With r2SCAN + spin-orbit coupling, we obtain for CsLaSiS4 [P21/m] a VB spin splitting of 0.00 meV, a coefficient α of the SOC-induced valence-band spin splitting of 0.00 eV Å, a magnitude of the conduction-band spin splitting of 0.00 meV and a conduction-band spin-splitting constant α of 0.00 eV Å.
With r2SCAN + spin-orbit coupling, we obtain for Ag2IF·H2O [P21, #4] a VB spin splitting of 47 meV, a coefficient α of the SOC-induced valence-band spin splitting of 0.28 eV Å, a magnitude of the conduction-band spin splitting of 0.00 meV and a conduction-band spin-splitting constant α of 0.07 eV Å.
Calculations on C16H24B2P2 [P-1, #2] with r2SCAN+rVV10 yield a number of 2p electrons per carbon atom in filled states of 3.2, an occupied C 2p band centre relative to the VBM of -4.41 eV, a number of 1s electrons per hydrogen atom in filled states of 0.8, an occupied H 1s band centre relative to the VBM of -4.07 eV, a number of 2p electrons per boron atom in filled states of 2.9 and an occupied B 2p band centre relative to the VBM of -1.19 eV.
With DFT (r2SCAN), we obtain for TiCu6Zn [C2/m, #12] an optical absorption per unit volume of a small spherical particle in water between 400 and 700 nm of 10 μm²/μm³ and an optical absorption per unit volume of a small spherical particle in water between 700 and 1350 nm of 4.0 μm²/μm³.
With DFT (r2SCAN), we obtain for Ba4PtCu3 [Pmm2, #25] an elastic constant C44 of 12.1 GPa, an elastic constant C55 of 13.9 GPa and an elastic constant C66 of 12.6 GPa.
Calculations on Li4Pb3O8 [R-3m, #166] with DFT (r2SCAN) yield a volume per atom of 13 Å3/atom.
Calculations on CsPO2Cl2 [Pnma, #62] with DFT (r2SCAN) yield a number of 5p electrons per cesium atom in filled states of 6.0, an occupied Cs 5p band centre relative to the VBM of -5.50 eV, a number of 3p electrons per phosphorus atom in filled states of 1.3, an occupied P 3p band centre relative to the VBM of -4.25 eV, a number of 2p electrons per oxygen atom in filled states of 5.0 and an occupied O 2p band centre relative to the VBM of -1.67 eV.
With DFT (r2SCAN), we obtain for YCo3Ge2 [P6/mmm] an Y 4d PDOS at E_F (states/eV/Y atom) of 0.24, a Co 3d PDOS at E_F (states/eV/Co atom) of 0.52, a Ge 4s PDOS at E_F (states/eV/Ge atom) of 0.025 and a Ge 4p PDOS at E_F (states/eV/Ge atom) of 0.15.